Simulation summary

MnFe2Ga (space group P4/mmm) by GGA-PBEsol -> volume 11.6 A^3/atom
TiPtGe2 (space group No. 26), uniaxial [010] strain of -3% by GGA-PBEsol -> longest center-to-vertex distance in the Ge coordination polyhedron 2.922 Å, average transverse strain 1.504 %